First-principles data

At the DFT (PBE) level, a (110) film of InN (about 8 Å thick) shows a density of states within about 0.2 eV of the Fermi level of 0.232 states/eV per atom.